Relaxed structures from a DFT study of Al on Mg's site next to Na on Mg's site in MgO (Fm-3m)

They can include metastable forms and reference structures, such as a clean host or a free molecule. Learned potentials proposed many of the starting structures, and made any amorphous part.

A periodic cell (AlMg78NaO80), relaxed in HSE06:
160
Lattice="4.2019 8.4039 -8.4039 8.4039 8.4039 4.2019 8.4039 -8.4039 4.2019" pbc="T T T"
Mg 4.2 6.306 -6.305
O 6.302 6.29 -6.312
Mg 6.299 8.407 -6.3
Mg 8.398 10.509 -6.298
Mg 12.604 0.004 -4.2
O 8.406 2.105 -4.202
Mg 10.509 2.105 -4.203
O 2.106 4.203 -4.201
Mg 4.203 4.203 -4.198
O 6.306 4.203 -4.199
Mg 8.408 4.203 -4.2
O 10.49 4.203 -4.221
O 4.203 6.299 -4.202
Mg 6.307 6.303 -4.199
O 8.406 6.3 -4.202
Mg 10.509 6.3 -4.203
O 6.314 8.389 -4.201
Mg 8.403 8.405 -4.201
O 10.505 8.4 -4.203
Mg 12.604 8.401 -4.2
O 8.417 10.494 -4.201
Mg 10.505 10.499 -4.199
O 10.517 12.606 -4.21
Mg 12.598 12.606 -4.196
O 12.595 4.203 -2.212
O 8.404 0 -2.099
Mg 10.508 0.003 -2.097
O 12.605 -0.012 -2.113
O 2.1 2.105 -2.103
Mg 4.202 2.105 -2.096
O 6.303 2.104 -2.098
Mg 8.405 2.102 -2.096
O 10.502 2.115 -2.089
Mg 12.608 2.117 -2.085
O 14.706 2.098 -2.104
O 4.208 4.203 -2.099
Mg 6.305 4.203 -2.098
O 8.413 4.203 -2.094
Mg 10.528 4.203 -2.109
Mg 14.687 4.203 -2.084
O 6.303 6.301 -2.098
Mg 8.405 6.303 -2.096
O 10.502 6.29 -2.089
Mg 12.608 6.288 -2.085
O 14.706 6.307 -2.104
Mg 16.802 6.3 -2.096
O 8.404 8.405 -2.099
Mg 10.508 8.402 -2.097
O 12.605 8.418 -2.113
Mg 14.703 8.402 -2.098
Mg 8.404 10.508 -2.105
O 10.508 10.506 -2.099
Mg 12.604 10.503 -2.103
O 14.706 10.52 -2.11
Mg 10.506 12.606 -2.097
O 12.616 12.606 -2.108
Mg 14.704 12.606 -2.086
Mg 6.297 -2.102 -0.004
O 8.4 -2.101 -0.001
Mg 10.501 -2.103 0
O 2.099 -0.01 -0.013
Mg 4.201 0 0.001
O 6.302 -0.001 0
Mg 8.402 0.001 -0.003
O 10.492 -0.002 0.013
Mg 12.608 -0.014 -0.002
O 12.6 1.988 0.004
Mg 2.096 2.108 0.002
O 4.203 2.101 0.003
Mg 6.301 2.097 0
O 8.398 2.096 0.005
Mg 10.524 2.108 -0.003
Mg 14.689 2.117 -0.003
Mg 4.197 4.203 0.005
O 6.314 4.203 0.013
Mg 8.39 4.203 -0.002
Na 12.612 4.203 -0.009
O 14.815 4.203 0.008
Mg 16.82 4.203 -0.001
Mg 6.301 6.308 0
O 8.398 6.309 0.005
Mg 10.524 6.297 -0.003
Mg 14.689 6.289 -0.003
O 16.821 6.315 0.001
Mg 18.909 6.31 0.003
O 12.6 6.417 0.004
Mg 8.402 8.404 -0.003
O 10.492 8.407 0.013
Mg 12.608 8.419 -0.002
O 14.718 8.42 0.001
Mg 16.807 8.404 0.001
O 18.909 8.409 -0.001
Mg 10.501 10.508 0
O 12.607 10.51 0
Mg 14.711 10.506 0.003
O 10.403 4.203 0.157
Mg 6.301 -4.201 2.095
O 8.401 -4.201 2.092
Mg 10.507 -4.201 2.101
Mg 4.203 -2.096 2.101
O 6.301 -2.099 2.096
Mg 8.402 -2.1 2.098
O 10.504 -2.104 2.099
Mg 12.606 -2.103 2.106
O 4.201 0.002 2.099
Mg 6.302 0 2.101
O 8.414 0.013 2.1
Mg 10.506 -0.019 2.099
O 12.592 -0.002 2.114
Mg 14.703 0.002 2.097
O 6.313 2.111 2.102
Mg 8.397 2.097 2.099
Mg 12.607 2.108 2.08
O 14.694 2.114 2.101
O 10.497 2.226 2.107
O 4.212 4.203 2.092
Mg 6.288 4.203 2.103
O 8.511 4.203 2.121
Al 10.516 4.203 2.088
Mg 14.713 4.203 2.076
O 16.824 4.203 2.111
O 10.497 6.179 2.107
O 6.313 6.294 2.102
Mg 8.397 6.308 2.099
Mg 12.607 6.297 2.08
O 14.694 6.291 2.101
Mg 16.808 6.301 2.097
O 18.912 6.303 2.103
O 8.414 8.393 2.1
Mg 10.506 8.424 2.099
O 12.592 8.408 2.114
Mg 14.703 8.403 2.097
O 12.447 4.203 2.201
O 10.482 4.203 4.093
O 8.402 -6.315 4.187
Mg 8.405 -4.201 4.185
O 10.515 -4.201 4.19
O 8.402 -2.088 4.187
Mg 10.5 -2.106 4.204
O 12.607 -2.1 4.205
O 10.503 0.012 4.189
Mg 12.604 0.001 4.203
O 14.705 0.002 4.202
O 8.405 2.104 4.198
Mg 10.505 2.097 4.207
O 12.598 2.096 4.206
Mg 14.7 2.103 4.198
O 16.803 2.102 4.201
Mg 12.605 4.203 4.214
O 14.697 4.203 4.19
Mg 16.805 4.203 4.198
O 8.405 6.301 4.198
Mg 10.505 6.308 4.207
O 12.598 6.309 4.206
O 12.605 0 6.301
Mg 14.706 0.002 6.303
Mg 12.607 2.097 6.303
O 14.705 2.101 6.298
Mg 16.806 2.101 6.3
O 12.589 4.203 6.291

A periodic cell (AlMg78NaO80), relaxed in DD-r2SCAN (33.3% exact exchange):
160
Lattice="4.1658 8.3316 -8.3316 8.3316 8.3316 4.1658 8.3316 -8.3316 4.1658" pbc="T T T"
O 6.248 6.235 -6.258
Mg 4.164 6.251 -6.25
Mg 6.245 8.334 -6.245
Mg 8.326 10.418 -6.244
Mg 12.496 0.003 -4.163
O 8.333 2.086 -4.166
Mg 10.419 2.087 -4.166
O 2.087 4.166 -4.165
Mg 4.167 4.166 -4.162
O 6.251 4.166 -4.163
Mg 8.336 4.166 -4.164
O 10.401 4.166 -4.183
O 4.167 6.244 -4.165
Mg 6.253 6.248 -4.163
O 8.333 6.245 -4.166
Mg 10.419 6.245 -4.166
O 6.259 8.317 -4.165
Mg 8.33 8.332 -4.164
O 10.415 8.328 -4.166
Mg 12.496 8.328 -4.163
O 8.344 10.404 -4.165
Mg 10.414 10.408 -4.163
O 10.427 12.497 -4.174
Mg 12.489 12.497 -4.159
O 12.487 4.166 -2.19
O 8.331 0 -2.081
Mg 10.417 0.003 -2.079
O 12.497 -0.013 -2.094
O 2.082 2.086 -2.085
Mg 4.165 2.086 -2.078
O 6.248 2.085 -2.08
Mg 8.333 2.083 -2.078
O 10.412 2.095 -2.072
Mg 12.499 2.099 -2.066
O 14.58 2.079 -2.086
O 4.172 4.166 -2.081
Mg 6.25 4.166 -2.08
O 8.34 4.166 -2.076
Mg 10.437 4.166 -2.087
Mg 14.56 4.166 -2.066
O 6.248 6.247 -2.08
Mg 8.333 6.248 -2.078
O 10.412 6.237 -2.072
Mg 12.499 6.233 -2.066
Mg 16.658 6.245 -2.078
O 14.58 6.253 -2.086
O 8.331 8.332 -2.081
Mg 10.417 8.329 -2.079
O 12.497 8.344 -2.094
Mg 14.576 8.329 -2.079
Mg 8.331 10.417 -2.087
O 10.418 10.415 -2.081
Mg 12.495 10.413 -2.084
O 14.579 10.428 -2.092
Mg 10.415 12.497 -2.079
O 12.507 12.497 -2.09
Mg 14.578 12.497 -2.069
Mg 6.243 -2.084 -0.003
O 8.327 -2.083 -0.001
Mg 10.411 -2.085 0
O 2.081 -0.011 -0.012
Mg 4.165 0 0.001
O 6.247 -0.002 0
Mg 8.33 0 -0.003
O 10.402 -0.003 0.013
Mg 12.499 -0.015 -0.002
O 12.492 1.973 0.005
Mg 2.078 2.089 0.003
O 4.167 2.082 0.003
Mg 6.247 2.078 0
O 8.326 2.078 0.006
Mg 10.434 2.089 -0.004
Mg 14.562 2.098 -0.004
Mg 4.161 4.166 0.005
O 6.258 4.166 0.012
Mg 8.316 4.166 -0.002
Na 12.504 4.166 -0.009
O 14.685 4.166 0.008
Mg 16.676 4.166 -0.001
Mg 10.434 6.243 -0.004
Mg 14.562 6.233 -0.004
Mg 6.247 6.253 0
O 8.326 6.254 0.006
O 16.676 6.26 0.001
Mg 18.746 6.255 0.003
O 12.492 6.359 0.005
Mg 8.33 8.331 -0.003
O 10.402 8.334 0.013
Mg 12.499 8.347 -0.002
O 14.59 8.346 0.001
Mg 16.662 8.331 0.001
O 18.747 8.336 0
Mg 10.411 10.417 0
O 12.498 10.42 0
Mg 14.584 10.415 0.003
O 10.316 4.166 0.152
Mg 6.247 -4.166 2.078
O 8.329 -4.166 2.074
Mg 10.416 -4.166 2.083
Mg 4.167 -2.078 2.083
O 6.247 -2.082 2.078
Mg 8.33 -2.082 2.08
O 10.414 -2.086 2.081
Mg 12.497 -2.086 2.088
O 4.165 0.001 2.082
Mg 6.247 -0.001 2.083
O 8.342 0.012 2.082
Mg 10.416 -0.017 2.081
O 12.484 -0.003 2.095
Mg 14.576 0.002 2.079
O 6.259 2.092 2.084
Mg 8.325 2.078 2.081
Mg 12.5 2.089 2.062
O 14.568 2.095 2.084
O 10.407 2.205 2.089
O 4.176 4.166 2.075
Mg 6.235 4.166 2.085
O 8.437 4.166 2.102
Al 10.426 4.166 2.07
Mg 14.582 4.166 2.058
O 16.678 4.166 2.093
O 10.407 6.127 2.089
O 6.259 6.24 2.084
Mg 12.5 6.243 2.062
O 14.568 6.237 2.084
Mg 16.662 6.246 2.079
O 18.749 6.248 2.085
Mg 8.325 6.254 2.081
O 8.342 8.32 2.082
Mg 10.416 8.348 2.081
O 12.484 8.334 2.095
Mg 14.576 8.33 2.079
O 12.344 4.166 2.18
Mg 8.332 -4.166 4.149
O 10.393 4.166 4.059
O 8.33 -6.261 4.152
O 10.424 -4.166 4.154
O 8.33 -2.071 4.152
Mg 10.409 -2.089 4.168
O 12.498 -2.082 4.169
O 10.413 0.011 4.154
Mg 12.496 0 4.167
O 14.579 0.002 4.166
O 8.333 2.086 4.162
Mg 10.415 2.078 4.172
O 12.49 2.078 4.17
Mg 14.574 2.084 4.162
O 16.659 2.083 4.165
Mg 12.497 4.166 4.179
O 14.571 4.166 4.155
Mg 16.66 4.166 4.162
O 8.333 6.246 4.162
Mg 10.415 6.254 4.172
O 12.49 6.253 4.17
O 12.497 -0.001 6.247
Mg 14.579 0.001 6.249
Mg 12.499 2.078 6.249
O 14.579 2.082 6.244
Mg 16.661 2.082 6.246
O 12.481 4.166 6.238

A periodic cell (AlMg78NaO80), relaxed in r2SCAN:
160
Lattice="4.2038 8.4076 -8.4076 8.4076 8.4076 4.2038 8.4076 -8.4076 4.2038" pbc="T T T"
Mg 4.201 6.308 -6.307
O 6.304 6.292 -6.314
Mg 6.301 8.41 -6.302
Mg 8.402 10.513 -6.3
Mg 12.609 0.003 -4.201
O 8.409 2.105 -4.203
Mg 10.513 2.106 -4.204
O 2.106 4.204 -4.202
Mg 4.204 4.204 -4.199
O 6.308 4.204 -4.201
Mg 8.411 4.204 -4.201
O 10.495 4.204 -4.221
O 4.204 6.301 -4.203
Mg 6.309 6.305 -4.2
O 8.409 6.302 -4.203
Mg 10.513 6.302 -4.204
O 6.315 8.393 -4.202
Mg 8.406 8.408 -4.202
O 10.51 8.403 -4.204
Mg 12.609 8.404 -4.201
O 8.42 10.498 -4.202
Mg 10.508 10.503 -4.2
O 10.521 12.612 -4.211
Mg 12.602 12.612 -4.197
O 12.6 4.204 -2.21
O 8.407 0 -2.099
Mg 10.512 0.003 -2.097
O 12.61 -0.013 -2.112
O 2.101 2.105 -2.103
Mg 4.203 2.105 -2.096
O 6.305 2.104 -2.098
Mg 8.408 2.103 -2.096
O 10.506 2.115 -2.09
Mg 12.613 2.118 -2.084
O 14.712 2.098 -2.104
O 4.209 4.204 -2.099
Mg 6.306 4.204 -2.099
O 8.415 4.204 -2.094
Mg 10.532 4.204 -2.106
Mg 14.693 4.204 -2.084
O 6.305 6.304 -2.098
Mg 8.408 6.305 -2.097
O 10.506 6.293 -2.09
Mg 12.613 6.29 -2.084
O 14.712 6.31 -2.104
Mg 16.809 6.303 -2.096
O 8.407 8.408 -2.099
Mg 10.512 8.405 -2.097
O 12.61 8.421 -2.112
Mg 14.709 8.405 -2.098
Mg 8.406 10.512 -2.106
O 10.512 10.51 -2.1
Mg 12.609 10.508 -2.103
O 14.712 10.523 -2.11
Mg 10.509 12.611 -2.098
O 12.621 12.612 -2.108
Mg 14.71 12.612 -2.087
Mg 6.299 -2.103 -0.003
O 8.403 -2.102 -0.001
Mg 10.505 -2.104 0
O 2.1 -0.011 -0.012
Mg 4.202 0 0.002
O 6.304 -0.002 0
Mg 8.405 0.001 -0.002
O 10.496 -0.003 0.014
Mg 12.613 -0.015 -0.001
O 12.605 1.991 0.005
Mg 2.096 2.108 0.003
O 4.204 2.101 0.003
Mg 6.303 2.097 0
O 8.401 2.097 0.006
Mg 10.528 2.108 -0.003
Mg 14.694 2.117 -0.003
Mg 4.198 4.204 0.006
O 6.315 4.204 0.013
Mg 8.392 4.204 -0.002
Na 12.617 4.204 -0.008
O 14.819 4.204 0.009
Mg 16.827 4.204 0
Mg 6.303 6.31 0
O 8.401 6.311 0.006
Mg 10.528 6.3 -0.003
Mg 14.694 6.29 -0.003
O 16.827 6.317 0.002
Mg 18.916 6.313 0.004
O 12.605 6.417 0.005
Mg 8.405 8.407 -0.002
O 10.496 8.411 0.014
Mg 12.613 8.423 -0.001
O 14.723 8.423 0.002
Mg 16.813 8.407 0.002
O 18.917 8.412 0
Mg 10.505 10.512 0
O 12.612 10.515 0.001
Mg 14.717 10.51 0.004
O 10.408 4.204 0.154
Mg 6.303 -4.204 2.098
O 8.404 -4.204 2.094
Mg 10.51 -4.204 2.103
Mg 4.204 -2.097 2.103
O 6.303 -2.101 2.097
Mg 8.405 -2.101 2.1
O 10.508 -2.105 2.101
Mg 12.61 -2.105 2.107
O 4.203 0.001 2.101
Mg 6.304 -0.001 2.102
O 8.417 0.012 2.102
Mg 10.51 -0.018 2.101
O 12.597 -0.003 2.115
Mg 14.709 0.002 2.099
O 6.315 2.111 2.104
Mg 8.4 2.097 2.101
Mg 12.613 2.108 2.082
O 14.7 2.114 2.103
O 10.502 2.225 2.108
O 4.213 4.204 2.094
Mg 6.291 4.204 2.104
O 8.512 4.204 2.121
Al 10.521 4.204 2.088
Mg 14.716 4.204 2.077
O 16.83 4.204 2.113
O 10.502 6.183 2.108
O 6.315 6.297 2.104
Mg 8.4 6.311 2.101
Mg 12.613 6.3 2.082
O 14.7 6.294 2.103
Mg 16.814 6.303 2.098
O 18.92 6.305 2.104
O 8.417 8.396 2.102
Mg 10.51 8.426 2.101
O 12.597 8.411 2.115
Mg 14.709 8.406 2.099
O 12.455 4.204 2.201
O 10.487 4.204 4.098
O 8.406 -6.318 4.19
Mg 8.408 -4.204 4.188
O 10.518 -4.204 4.193
O 8.406 -2.089 4.19
Mg 10.504 -2.108 4.207
O 12.612 -2.101 4.207
O 10.507 0.011 4.192
Mg 12.61 0.001 4.205
O 14.711 0.002 4.204
O 8.408 2.105 4.2
Mg 10.509 2.097 4.211
O 12.603 2.097 4.209
Mg 14.707 2.103 4.201
O 16.81 2.102 4.203
Mg 12.611 4.204 4.218
O 14.703 4.204 4.193
Mg 16.812 4.204 4.2
O 8.408 6.303 4.2
Mg 10.509 6.311 4.211
O 12.603 6.311 4.209
O 12.61 -0.001 6.305
Mg 14.711 0.001 6.306
Mg 12.612 2.097 6.307
O 14.711 2.101 6.301
Mg 16.813 2.102 6.304
O 12.594 4.204 6.295
